Simulation summary

* clean Ru(0001) surface, Ru atom (bonded to 5 C, and to 4 Ru of the surface) of intact adsorbed (benzene)(1,3-cyclohexadiene)ruthenium, adsorbed at a surface density of 0.99 × 10¹⁴ per cm²: r²SCAN ΔSCF on r²SCAN+rVV10 geometries (remark: its lab check passed, but had no case like this; partly dissociated, with a bond stretched by over 18%; less sure for a transition metal in a compound) core-level Ru 3d5/2 binding energy (from the Fermi level, calibrated to one measured line) 279.79 eV, core-level Ru 3d5/2 binding-energy shift (relative to the substrate's own line) -0.21 eV, initial-state part of the Ru 3d5/2 shift (relative to the substrate's own line) -0.37 eV, final-state (screening) part of the Ru 3d5/2 shift (relative to the substrate's own line) 0.16 eV